Within rev-vdW-DF2, Mo(N(CH3)2)4(a) → Mo(N(CH3)2)3(a) + N(CH3)2(a) on Mo(321) at an O precoverage of 13.2 nm⁻² (1.67 nm² cell) (remark: the layer has a lower arrangement that the search missed) is found to have a Mo-N separation at the saddle point for the dissociating bond of 2.56 Å, a magnitude of the imaginary frequency at the transition state in the rigid-slab approximation of 131 cm-1, a net adsorbate charge at the transition state from Bader analysis of 0.32 e and a zero-point energy correction to the forward activation energy of -0.03 eV.
Within DFT-LDA, antipolar orthorhombic (Pbca) Hf0.5Zr0.5O2 with Ti on 12.5% of the cation sites (clamped to the polar phase's (001) plane at -2% biaxial strain, in its own lowest orientation, one quasi-random Hf14Zr14Ti4O64 cell) (remark: not checked against measurements) is found to have a ΔE relative to the polar Pca2_1 film of -39.7 meV per formula unit.